Computed values

We ran r2SCAN+rVV10 on rhombohedral In3Se4 (R-3m) and found that its elongation of the equilibrium shape is 1, its flatness of the equilibrium shape is 3.03, its share of the equilibrium shape on its main form of face is 61 %, its mean surface energy of the equilibrium shape is 0.276 J/m², its formation energy of a 5 nm particle is -0.586 eV per atom and its sphericity of the equilibrium shape is 0.73.
When Fe at an interstitial site (Fe_i) in Gd2S3-type yttrium oxide (Pnma) is calculated with r2SCAN, against HSE06's band edges, the defect's deepest level, from the nearer band edge is 2.13 eV.
When rhombohedral Hf5Ga2N3 (R-3m) is calculated with PBEsol, the formation energy is -1.35 eV per atom.
We ran r²SCAN on trigonal Mo2Mg4O9(10-12) (P-3c1) and found that its surface energy is 1.03 J/m².
When a neutral vacant S site (Va_S) in trigonal In2Ca2S5 (P-3m1) (S-rich) is calculated with r2SCAN+rVV10, the formation energy is 1.92 eV.
We ran r2SCAN+rVV10 on monoclinic Hg2MgTe3 (Cc) and found that its density is 6.53 g/cm³, its energy above competing phases is 13 meV/atom and its cohesive energy is 2.24 eV/atom.
We ran r2SCANh on monoclinic Rh7AlAg8S16 (C2/m) and found that its theoretical band gap with spin-orbit coupling is 1.78 eV, its density is 5.72 g/cm³ and its energy above competing phases is -1 meV/atom.
We ran r²SCAN on zinc-blende ZnS (F-43m) and found that its density-of-states mass of the electrons is 0.20 mₑ, its density-of-states mass of the holes is 2.22 mₑ, its electrons' least distance to the next band, among the states near their edge is 4.00 eV, its electron mass in the lightest direction is 0.20 mₑ, its electron mass in the heaviest direction is 0.20 mₑ and its distance from the electrons' edge to the other spin's is 0.00 eV. Experimentally, ZnS (F-43m) has an electron mass of 0.34 m_e (zincblende, average mass at zone centre).